Calculated properties

| formula | symmetry | system | method | remark | result | experiment |
|---|---|---|---|---|---|---|
| Ag₂RaGeSe₄ | I-42m | - | DFT (r2SCAN) | - | net moment 0.0 μB/atom | - |
| SnO | Pca21 | - | hybrid DFT (HSE06) | - | theoretical least direct gap 2.77 eV | SnO (P4/nmm): smallest direct gap 2.27 eV |
| Zn₄PS₂Br | I-42m | - | derived from HSE06, and from the study of doping limits (r²SCAN, against HSE06's band edges) | - | span between the two doping limits 0.48 eV | - |
| La4Be61Si6 | P321 | - | DFT (r2SCAN) | - | net moment 0.0 μB/atom | - |
| Sc₂Te₂Se | R-3m | - | a fit to the RPA's screening (on r²SCAN's bands) | - | inverse range of the screening 1.22 Å⁻¹ | - |
| (111) LaBa₂BO₅ surface | I4/mcm | - | DFT (r2SCAN) | - | surface energy 0.3 J/m2 | - |
| AgLa₂PO₂ | C2/m | - | DFT (r2SCAN) | - | net moment 0.0 μB/atom | - |
| Nb₂Cu₂TlRb₃O₂Te₆ | P2₁ | Sb_Te | r²SCAN, against HSE06's band edges | - | defect's acceptor level, above the valence-band top 0.97 eV; defect's deepest level, from the nearer band edge 0.97 eV | - |
| MoLa₁₅O₁₆Se₃S₈Cl | Pm | - | DFT (r2SCAN) | the magnetic order is undecided | largest atomic moment 1.95 μB; magnetisation 0.05 T; lead of parallel spins over the best other order -1 meV per magnetic atom | - |
| Re₂CrN₂ | P6₃/mmc | spin polarisation off | DFT (r2SCAN) | - | theoretical band gap 0.0 eV | - |
| (100) ordered Hg₀.₅Zn₀.₅SnP₂ surface | I-4 | - | DFT (r2SCAN) | - | surface energy 0.6 J/m2 | - |
| W₂Al₂Cu₃O₁₂ | Pn-3 | - | r²SCAN+U | - | density 6.97 g/cm³ | - |
| (100) Al₅Zr₂Ge surface | Cmmm | - | DFT (PBEsol) | - | surface energy 1.7 J/m2 | - |
| Pt₄Co₅Mn | P2₁/m | - | DFT (r2SCAN) | - | density 14.29 g/cm³; energy above competing phases 70 meV/atom; cohesive energy 5.16 eV/atom; states at Fermi level 0.51 per eV per atom | - |
| ZnAl6GeP8 | Cm | - | hybrid DFT (HSE06) | - | theoretical band gap with spin-orbit coupling 1.35 eV | - |
| Co₃W₂Si Laves phase | - | - | DFT (r2SCAN) | - | shear modulus 175 GPa; Young's modulus 443 GPa | - |